DFT results

tetragonal CoZn$_4$ in I4/m, tetragonal was studied in r2SCAN meta-GGA, where its CIE L* equals 82, its CIELAB a* equals 2, its b* value equals -3 and its chroma C* equals 3.

Within r²SCAN+rVV10, Ag₂HgSnTe₄ in I4̄2m is found to have a CIE L* of 60, a CIELAB a* of 2, a b* value of -3 and a chroma C* of 4.

orthorhombic Ag$_2$SbSeS$_2$ in Cmc2$_1$, orthorhombic was studied in r²SCAN+rVV10, where its CIE L* equals 59, its CIELAB a* equals -1, its b* value equals -5 and its chroma C* equals 5.

Within r2SCAN meta-GGA, orthorhombic BaYPt$_{10}$ in Pmmm, orthorhombic is found to have a CIE L* of 84, a CIELAB a* of -1, a b* value of 4 and a chroma C* of 4.

Within r2SCAN meta-GGA, hexagonal Zr$_2$TlC in P6$_3$/mmc, hexagonal is found to have a CIE L* of 77, a CIELAB a* of -2, a b* value of 5 and a chroma C* of 5.

Within r2SCAN meta-GGA, Ti2C in R-3m is found to have a CIE L* of 73, a CIELAB a* of 1, a b* value of 6 and a chroma C* of 6.

Pd8Sb3 in R-3c was studied in r2SCAN meta-GGA, where its CIE L* equals 80, its CIELAB a* equals -1, its b* value equals 8 and its chroma C* equals 8.

Within r2SCAN meta-GGA, tetragonal Ca$_2$ScPt$_3$Ge$_4$ in P$\bar{4}$m2, tetragonal is found to have a CIE L* of 77, a CIELAB a* of -3, a b* value of 2 and a chroma C* of 3.